Simulation summary

[hybrid DFT (HSE06)] L21 TaCo2Ga: calculated band gap = 0.00 eV
[PBEsol+SOC] corundum-type vanadium(III) oxide, -3.6% isotropic strain within the (10-10) plane: net spin moment = 0.49 μ_B/atom
[hybrid DFT (HSE06)] SrAlSn3 (I4mm): mean density of states in a window of roughly ±0.2 eV centred on EF = 0.323 states/eV per atom
[DFT (r2SCAN)] Cs4RbCuO2Te (P4/mmm): lowest zone-centre optic mode frequency (negative when imaginary) = 28.96 cm⁻¹